DFT (r2SCAN) predicts that SnGe7 in P-43m has a Fermi-level density of states g(EF) in the presence of SOC of 0.003 per eV per atom.
DFT (r2SCAN) predicts that IrRhCa₂Si₂ in Ibam, #72 has a Fermi-level density of states g(EF) in the presence of SOC of 0.45 per eV per atom and an atomization energy per atom with SOC of 5.06 eV per atom.